Computed values

According to rev-vdW-DF2, TiMo2NbSe8 (space group Pmm2) has a mean density of states in a window of roughly ±0.4 eV centred on E_F of 0.601 states/eV per atom.